Simulation summary

Crystal	Space group	Case	Method	Specific surface energy [J/m^2]
Zr2RhNi6	C2/m	(001) surface, 6.0 Å film	PBEsol	2.49